Task: estimate the PBEsol with a finer k-mesh on r2SCAN+rVV10 geometries result for a zero-bias junction of FE Hf0.5Zr0.5O2(001) (Pca2_1) with Ti-terminated TiN(111) on both sides (8 cation planes thick, ordered alloy, rock-salt TiN strained to fit the film, abrupt single-domain model, polarization counted from cubic fluorite, with 1/6 O added for each outermost cation at its top interface, polarized away from the top interface) (remark: the same calculation in HSE06 missed its lab check; the film became distorted at an interface).
Answer: conduction-band offset from the electrode Fermi level (P away from the interface) 0.65 eV, electron barrier height for polarization directed toward the interface 0.46 eV, Φ_p (P pointing away from the interface) 3.37 eV and hole SBH at the interface on the head side of the polarization vector 3.56 eV

Task: estimate the TASK on r2SCAN+rVV10 geometries result for a tetragonal P4mm BaTiO3(001) ferroelectric capacitor with Pt(001) electrodes under short-circuit boundary conditions (9 cation planes thick, ending in TiO2, fcc Pt strained to fit the film, abrupt single-domain model, polarity named as it started) (remark: the same calculation in HSE06 missed its lab check; the film is so thin that its interfaces distort its middle; the film lost most of its polarization as it relaxed; carriers spilled into the film in r2SCAN+rVV10, so barriers and fields reflect a pinned band edge, not the interface).
Answer: conduction-band offset from the electrode Fermi level (P away from the interface) 0.07 eV, electron barrier height for polarization directed toward the interface 0.00 eV, Φ_p (P pointing away from the interface) 2.50 eV and hole SBH at the interface on the head side of the polarization vector 2.57 eV

Task: estimate the TASK on r2SCAN+rVV10 geometries result for the short-circuited Mo(110)/Pca2_1-Hf0.5Zr0.5O2(001)/Mo(110) heterostructure (8 cation planes thick, ordered alloy, bcc Mo strained to fit the film, abrupt single-domain model, polarization counted from cubic fluorite, with 1/6 O removed for each outermost cation at its top interface, polarized away from the top interface) (remark: the same calculation in HSE06 missed its lab check).
Answer: conduction-band offset from the electrode Fermi level (P away from the interface) 2.00 eV, electron barrier height for polarization directed toward the interface 1.74 eV, Φ_p (P pointing away from the interface) 3.34 eV and hole SBH at the interface on the head side of the polarization vector 3.60 eV

Task: estimate the LDA on r2SCAN+rVV10 geometries result for a tetragonal P4mm PbTiO3(001) ferroelectric capacitor with Pt(001) electrodes under short-circuit boundary conditions (17 cation planes thick, ending in PbO, fcc Pt strained to fit the film, single domain, with Ba in place of all the outermost cations at its top interface, polarized away from the top interface) (remark: the same calculation in HSE06 missed its lab check; an interface reacted).
Answer: conduction-band offset from the electrode Fermi level (P away from the interface) 1.21 eV, electron barrier height for polarization directed toward the interface 0.69 eV, Φ_p (P pointing away from the interface) 0.42 eV and hole SBH at the interface on the head side of the polarization vector 0.94 eV